HSE06 hybrid DFT run on AgHgNi₂Sc₄ (space group R3̄m) finished: formation enthalpy = -0.38 eV per atom